Calculated properties

Calculations on NaBa2AgO4 (space group P4/mmm, no. 123) with r²SCAN yield a m_n* parallel to the (001) plane of 0.56 mₑ and a conduction-band effective mass along c of 8.9 mₑ.
Calculations on Rb6MgCl8 (space group Fm-3m, no. 225) with r2SCAN+rVV10 shifted to the HSE06 gap yield a static refractive index n(0) of 1.53, a high-frequency dielectric constant ε_∞ of 2.33, an index of refraction at 589 nm of 1.54, an Abbe number of 51, an energy at which direct absorption first reaches 1 per micrometre of 6.00 eV and a theoretical energy difference ΔE (absorption onset minus band gap) of 0.11 eV.
With r2SCAN+rVV10, we obtain for RaMnBi2 (space group I4/mmm, no. 139) a formation enthalpy of -0.59 eV/atom.
Calculations on BaCuZn3 (space group Cmcm) with r²SCAN yield an average volume per atom of 19.7 Å³/atom.
With r2SCAN+rVV10, we obtain for C11H15N5O3S (space group P2_1, no. 4) a C 2p orbital occupancy per atom of 2.6, a band center ε_2p − E_VBM of occupied C states of -5.65 eV, a H 1s orbital occupancy per atom of 0.6, a band center ε_1s − E_VBM of occupied H states of -5.97 eV, an O 2p orbital occupancy per atom of 4.6 and a band center ε_2p − E_VBM of occupied O states of -4.11 eV.
Calculations on CrMnFe2N (space group P4/mmm, no. 123) with r²SCAN yield a magnetisation μ_0M of 1.08 T and a spin polarisation P(E_F) of -64 %.
With r²SCAN, we obtain for Sr4Pd3In (space group Pmm2, no. 25) a dip position in the reflection spectrum of 440 nm and a minimum reflectance of the dip of 40 %.
Calculations on CsKSnF4 (space group I4mm) with r2SCAN+rVV10 shifted to the HSE06 gap yield a static refractive index n(0) of 1.60, a high-frequency dielectric constant ε_∞ of 2.57, an index of refraction at 589 nm of 1.63, a Δn (long-wavelength limit) of 0.055, a birefringence (λ = 589 nm) of 0.068 and an Abbe number of 26.
Calculations on beta-NaTiO(PO4) with r²SCAN yield a mean Bader atomic volume of sodium of 9.8 Å^3, a mean Bader atomic volume of titanium of 6.9 Å^3, a mean Bader atomic volume of phosphorus of 2.7 Å^3 and a mean Bader atomic volume of oxygen of 15.9 Å^3.
With r²SCAN, we obtain for Hf3Pd2Cu (space group P4/mmm, no. 123) an average partial charge on hafnium by Bader partitioning of 1.47 e, an average partial charge on palladium by Bader partitioning of -1.58 e and an average partial charge on copper by Bader partitioning of -1.25 e.
Calculations on MgMn4O8 (space group R-3m, no. 166) with r2SCAN+U yield an electron band mass of 1.50 mₑ.
Calculations on Tl2Ra3O5Cl2 (space group I4/mmm, no. 139) with r²SCAN yield a DOS(E_F) of 0.071 per eV per atom.
With r2SCAN+U, we obtain for Cu2F3 (space group Imm2, no. 44) a Cu-site V_zz of -8.64 ×10²¹ V/m², a Cu quadrupolar asymmetry parameter η_Q of 0.28, a modulus of the copper nuclear quadrupole coupling e²Qq/h of 46.0 MHz and a Cu NQR frequency ν_NQR (highest line) of 23.3 MHz.
With r²SCAN, we obtain for Ni3IrZn4 (space group Pmmm, no. 47) a minimum nickel–zinc bond distance d_min of 2.44 angstrom and a minimum iridium–zinc bond distance d_min of 2.52 angstrom.
With r²SCAN, we obtain for Ni8RuS8 (space group Fm-3m) a magnetic moment at the Ni site of 0.23 Bohr magnetons and a magnetic moment at the Ru site of -0.05 Bohr magnetons.
Calculations on KNaHgI4 (space group P2_1/m, no. 11) with r2SCAN+rVV10 yield an average volume per atom of 39.3 Å³/atom.
Calculations on Mn2Co4GaSi (space group R-3m) with r²SCAN yield a G of 119 GPa, a Young's modulus E of 301 GPa, a Poisson ratio of 0.27, a mass density of 8.27 g/cm³, a bulk modulus of 218 GPa and a universal anisotropy of 0.85.
With r2SCAN+rVV10, we obtain for Sr2GaBiP (space group P21/m) a minimum gallium–phosphorus bond distance d_min of 2.28 angstrom, a minimum gallium–bismuth bond distance d_min of 2.77 angstrom and a minimum strontium–phosphorus bond distance d_min of 2.93 angstrom.
With r²SCAN, we obtain for ZrSnTe (space group I4/mmm) an average interband ε₂ between 800 and 2500 nm of 14.
Calculations on Bi2NiTcO6 (space group P2_1/c, no. 14) with r2SCAN+U yield a N_V (300 K) of 9.2e+19 cm^-3, a spacing between the uppermost valence band and the next one of like spin of 0.00 eV and a ΔE to VB top of opposite spin of 0.93 eV.
Calculations on Sr3Pa2PuP6 (space group C2/m, no. 12) with r2SCAN+rVV10 yield a resistivity × MFP, worst axis of 59.9 ×10⁻¹⁶ Ω m² and a charge-current spin polarization P_j of 7 %.
Calculations on La3Ag3Ga (space group C2/m) with r²SCAN yield a magnetisation μ_0M of 0.027 T and a spin polarisation P(E_F) of 0.0 %.
Calculations on SrLaAuZn (space group P4mm, no. 99) with r²SCAN yield a mean Bader atomic volume of strontium of 21.3 Å^3, a mean Bader atomic volume of lanthanum of 23.9 Å^3, a mean Bader atomic volume of gold of 34.7 Å^3 and a mean Bader atomic volume of zinc of 31.1 Å^3.
With r²SCAN, we obtain for Sr (space group R-3m, no. 166) an ε_1 at 633 nm of -7.2 and an ε_2 at 633 nm of 9.0.